Y3Ag3HfTe8 in R-3m, rhombohedral by r2SCAN shifted to the HSE06 gap with spin–orbit coupling → calculated absorption onset energy minus bandgap 0.51 eV, direct-transition absorption onset at α = 10 × 10⁴ cm⁻¹ 2.04 eV, direct contribution to the absorption coefficient at 589 nm 15 per μm, limiting efficiency of a 0.5-micrometre-thick solar cell based on the direct absorption spectrum 17.7 %
Sc6Rh2Sn in Immm, orthorhombic by r2SCAN meta-GGA → unscreened Drude ħω_p 1.54 eV, lowest bulk plasmon energy 13.09 eV, LSPR quality factor −ε′/ε″ (λ = 633 nm) 0.08, solar absorptance α_s (opaque) 45 %, fraction of daylight transmitted by a 10-nm-thick film 29 %, energy width ΔE of the hyperbolic window 0.00 eV
La3Cu4Sn4 in Immm, orthorhombic by r2SCAN meta-GGA → Bader partial charge averaged over La sites 1.44 e, Bader partial charge averaged over Cu sites -0.32 e, Bader partial charge averaged over Sn sites -0.76 e
CH3N5OZn in Pbcm, orthorhombic by r2SCAN+rVV10 shifted to the HSE06 gap → direct-transition absorption onset at α = 1 × 10⁴ cm⁻¹ 5.01 eV, calculated absorption onset energy minus bandgap 0.12 eV, direct-transition absorption onset at α = 10 × 10⁴ cm⁻¹ 5.30 eV, direct contribution to the absorption coefficient at 589 nm 0.00 per μm, limiting efficiency of a 0.5-micrometre-thick solar cell based on the direct absorption spectrum 0.0 %
Ba2Mg2Bi2Sb in C2/m, monoclinic by r2SCAN+rVV10 → net magnetic moment μ 0.00 μ_B/atom
CsNd2CuS4 in Cmcm, orthorhombic by r2SCAN+rVV10 (remark: 4f levels left out) → energy above the hull (EAH) 0.0 meV per atom, mass density 4.95 g/cm³
La2PdAg3Sn4 in P-4m2, tetragonal by r2SCAN meta-GGA → La-5d N(E_F) per eV per La atom 0.70, La-4f N(E_F) per eV per La atom 0.11, Pd-4d N(E_F) per eV per Pd atom 0.30, Ag-4d N(E_F) per eV per Ag atom 0.072, Sn-5s N(E_F) per eV per Sn atom 0.060, Sn-5p N(E_F) per eV per Sn atom 0.41
Ca2SnO4 in Imma, orthorhombic by r2SCAN meta-GGA → stiffness matrix element C44 56.4 GPa, stiffness matrix element C55 57.3 GPa, stiffness matrix element C66 19.4 GPa
La3RhPd2InSn2 in Amm2, orthorhombic, recoil-free γ-ray resonance absorption by tin-119 by r2SCAN meta-GGA → δ(Sn) relative to CaSnO3 or SnO2 1.78 mm/s, Sn quadrupole splitting 0.96 mm/s, main component V_zz of the EFG tensor at Sn 10.1 ×10²¹ V/m², η_Q(Sn) 0.99
Cs3Li2PuCl9 in P-3m1 by r2SCAN+rVV10 → in-plane (ab) electron effective mass 48 m_e, effective electron mass in the c direction 26 m_e
TaVCr in Imma, orthorhombic by r2SCAN meta-GGA → average Bader volume per Ta atom 16.6 Å3, average Bader volume per V atom 11.9 Å3, average Bader volume per Cr atom 14.3 Å3
Ca2MgZn6 in P-3m1, trigonal by r2SCAN meta-GGA → ρλ product along the least favorable axis 15.0 ×10⁻¹⁶ Ω m²
C13H12Cl2N4OPb in P-1, triclinic by r2SCAN+rVV10 shifted to the HSE06 gap → direct-transition absorption onset at α = 1 × 10⁴ cm⁻¹ 3.16 eV, calculated absorption onset energy minus bandgap 0.00 eV, direct-transition absorption onset at α = 10 × 10⁴ cm⁻¹ 3.67 eV, direct contribution to the absorption coefficient at 589 nm 0.00 per μm, limiting efficiency of a 0.5-micrometre-thick solar cell based on the direct absorption spectrum 3.1 %
SnIrSe4 in C2/m, monoclinic by r2SCAN+rVV10 → interband contribution to ε_2 at 0.5 eV 26, interband contribution to ε_2 at 0.75 eV 14, interband contribution to ε_2 at 1 eV 9.2, interband contribution to ε_2 at 1.25 eV 4.0, interband contribution to ε_2 at 1.5 eV 2.7, interband contribution to ε_2 at 2 eV 3.5
HoMo3B7 in Pnma by r2SCAN meta-GGA → interband contribution to ε_2 at 0.5 eV 64, interband contribution to ε_2 at 0.75 eV 39, interband contribution to ε_2 at 1 eV 34, interband contribution to ε_2 at 1.25 eV 28, interband contribution to ε_2 at 1.5 eV 31, interband contribution to ε_2 at 2 eV 22
PbTiO4 in I4_1md, tetragonal by r2SCAN meta-GGA → mass density 7.27 g/cm³
Sc2Pd3Au4 in C2/m, monoclinic by r2SCAN meta-GGA → unscreened Drude ħω_p 4.28 eV, lowest unscreened intraband plasma energy over electric-field directions 4.00 eV, lowest bulk plasmon energy 10.11 eV, solar absorptance α_s (opaque) 45 %, fraction of daylight transmitted by a 10-nm-thick film 26 %, energy width ΔE of the hyperbolic window 0.00 eV
PtSbS in P2_13, cubic by r2SCAN meta-GGA → lightness in the CIE L*a*b* color space 69, redness (a*) -5, CIELAB b* -2, C* value in CIELAB color space 5
hexagonal close-packed Rh by r2SCAN meta-GGA → average Bader volume per Rh atom 13.8 Å3
C10H14CuIS2 in C2/m by HSE06 hybrid DFT → calculated band gap 3.24 eV
VPt9Sn2 in P4/mmm by r2SCAN meta-GGA → average volume per atom 15.8 Å^3/atom
Ga4GeS4 in Pa-3, cubic by r2SCAN meta-GGA → Ge 4p-band center vs. VBM (occupied states) -1.89 eV, S 3p orbital occupancy per atom 4.5, S 3p-band center vs. VBM (occupied states) -2.78 eV
Na3Sr7Pt2 in Cmmm by r2SCAN meta-GGA → interband contribution to ε_2 at 0.5 eV 50, interband contribution to ε_2 at 0.75 eV 33, interband contribution to ε_2 at 1 eV 27, interband contribution to ε_2 at 1.25 eV 18, interband contribution to ε_2 at 1.5 eV 11, interband contribution to ε_2 at 2 eV 4.7
MnZnGa in Cmcm by r2SCAN meta-GGA → plasma frequency 4.00 eV, root-mean-square Fermi velocity 5.43 ×10⁵ m/s, ρλ 18.5 ×10⁻¹⁶ Ω m², ħω_p,min 2.90 eV, maximum plasma energy ħω_p 5.21 eV, ρ_0λ along the best axis 12.1 ×10⁻¹⁶ Ω m²